First-principles data

Li at an Cu site in a-Cu₅₀Ta₅₀, mean over sites; r²SCAN (remark: not checked against measurements; a learned potential made the glass; only 2 sites gave a value; sites were chosen for an easy hop of the host's atom); defect-pair binding energy with a neighbouring V_Cu (positive: attractive, negative: repulsive): 0.01 eV